| formula | system | theory | remark | result |
|---|---|---|---|---|
| freestanding anatase (I41/amd) TiO2 (112) slab with 2 cation layers | pristine surface | r²SCAN+rVV10 | not checked against measurements; these methods wrongly put other TiO2 phases below rutile | parent-crystal energy referenced to the bulk P42/mnm rutile phase -4.3 meV per cation |
| H atom transfer from adsorbed CH3CHCH2 to the Al-terminated RuAl(100) surface, leaving CH3CHCH* | - | r²SCAN+rVV10//rev-vdW-DF2 | not checked against measurements | ΔEr (each adsorbed species calculated separately) 0.52 eV |